With DFT-r2SCAN, we obtain for HfZrTi₄N₆ [Cm, no. 8] an electronic density of states near the Fermi level (within about 0.4 eV) of 0.392 states/eV per atom and a mixing enthalpy with respect to C2/m HfTi₂N₃ and C2/m ZrTi₂N₃ of 0.748 meV/atom.
With rVV10, we obtain for a neutral Zr interstitial in ZrTi₄S₁₀ [P-3m1, no. 164] (45-atom cell, from the pure elements) (remark: doubtful: the cell, or its vacuum, may be too small for this result) a formation energy E_f of -2.7 eV.
Calculations on a (001)-cut slab of RuNiSi (about 10 Å thick (on the ordered crystal's own axes), with Ir for the outermost Ni) with optB88-vdW yield an electron work function of 5.1 eV.
Calculations on Ga₅Al₃P₆As₂ [Cm, no. 8] with r2SCAN+D3(BJ)-ATM yield a calculated largest energy gap near the Fermi level of 1.804 eV and a calculated E_gap (HOMO-LUMO) of 1.804 eV.
Calculations on θ-tantalum nitride(11-20) surface [P-6m2, no. 187] (8.8 Å film) with DFT (LDA) (remark: doubtful: it includes the strain energy of another functional's geometry) yield a surface energy γ of 3.6 J/m2.
Calculations on CsVSSe₂ [P-1, no. 2] with r2SCAN+rVV10 yield a calculated bandgap energy of 0.3 eV.
Calculations on Mn substituting for Al (12-fold site) in epsilon-Fe₅Al₈ (1 in 16) with DFT-PBEsol yield a cell length a of 8.708 Å, a ⟨d_NN⟩ (dopant site, 12-fold coordination) of 2.483 Å and a ΔV/V (per-atom volumes) of -0.567 %.
Calculations on Ti substituting for W (site 3 of 5) in V₂W₅C₂N₅ [P3m1, no. 156] (20% Ti) with vdW-DF3-opt2 yield an electronic density of states near the Fermi level (within about 0.4 eV) of 0.445 states/eV per atom.
With vdW-DF-cx, we obtain for LaScRhSi₂ [I-4m2, no. 119] an electronic density of states near the Fermi level (within about 0.4 eV) of 0.437 states/eV per atom.
With HISS, we obtain for Y₂CuAl₃(11-20) surface [P3m1, no. 156] (8.9 Å film) an electronic density of states near the Fermi level (within about 0.2 eV) of 0.499 states/eV per atom.
With DFT-PBEsol, we obtain for Sr₅Mg₄Zn(101) surface [P4/mmm, no. 123] (8.0 Å film) an electron work function of 2.9 eV.
Calculations on Rh₂BiPS₂ [P2₁, no. 4] with DFT-r2SCAN yield an E_f of -0.6 eV atom⁻¹.